First-principles data

rev-vdW-DF2//r2SCAN+rVV10 predicts that the etch step (*Si)2(*SiH)SnH + HCl(g) → (*Si)2SnHCl + *SiH2 (HCl breaking the Sn-Si dimer bond; Sn in place of the reacting Si atom) on Si(100)-(2×1), with one H on each dimer atom (1.18 nm² cell) (remark: not checked against measurements) has an adsorption energy E_ads before reaction (negative = exothermic) of -0.14 eV and a reaction energy ΔE_r (product relative to isolated reactants) of -0.61 eV.
HSE06-D3(BJ)//r2SCAN+rVV10 predicts that the etch step (*O)2SiF2 + PF5(g) → (*O)SiF3 + *OPF4 (PF5 breaking the Si-O back bond; once the site has reacted with 1 HF) on (101)-oriented α-cristobalite SiO₂ with 4.9 single surface silanol groups per square nanometer (1.63 nm² surface cell) (remark: not checked against measurements) has an adsorption energy E_ads before reaction (negative = exothermic) of -0.29 eV, a reaction energy ΔE_r (product relative to isolated reactants) of 0.43 eV and a ΔE_rxn (separated reactants → product, best site found) of 0.28 eV.